compound	symmetry	functional	modulus of elasticity in shear [GPa]	Young's modulus of elasticity [GPa]
rhodium vanadate (RhVO<sub>4</sub>)	Cmcm, No. 63	r²SCAN+U	56	142